Simulation summary

## InSnSb [#216]
PBEsol+D3 results
enthalpy of formation: 0.2 eV per atom

## Pb$_4$MgS$_5$ [#166]
optB86b-vdW results
remark: doubtful: it includes the strain energy of another functional's geometry
enthalpy of formation: -0.8 eV per atom

## SrRu$_2$GeAs [#107], biaxial ε$_∥$ = +1%, (001) plane
r2SCAN meta-GGA results
strain component in the direction normal to (001): -0.991 %

## GeSiCSn [#9]
SG4 results
lowest zone-centre optic mode frequency (negative when imaginary): 86.90 cm^-1

## Al5PSb4 [R3m]
r2SCAN meta-GGA results
V/N: 28 Å³/atom

## Rb$_2$KAt$_3$ [#164]
TM results
enthalpy of formation: -1.5 eV per atom

## Ti$_4$SnC$_2$Se [#187]
MACE-MPA-0 (machine-learned potential) results
bulk modulus K: 163 GPa

## LaFe$_2$SiP [#107]
vdW-DF-cx results
remark: doubtful: it includes the strain energy of another functional's geometry
enthalpy of formation: -0.9 eV per atom

## BaAlAu$_2$Zn [#119], same cell size and shape as BaMgAu$_2$Zn
HSE12s+SOC results
electronic DOS in a window of about ±0.2 eV centered on the Fermi energy: 0.382 states/eV per atom

## MgY$_2$Rh$_2$ [#71], under 6 GPa
HSE06 hybrid DFT results
remark: without LO-TO splitting
maximum zone-center phonon frequency (no LO-TO splitting): 352 cm^-1

## Hf$_2$Zr$_3$MoN$_6$ [#189]
PBEsol+SOC results
electronic DOS in a window of about ±0.4 eV centered on the Fermi energy: 0.369 states/eV per atom

## SrCuPtSn$_2$ [#119], same cell size and shape as SrCuPtGe$_2$
HSE06 hybrid DFT results
electronic DOS in a window of about ±0.2 eV centered on the Fermi energy: 0.342 states/eV per atom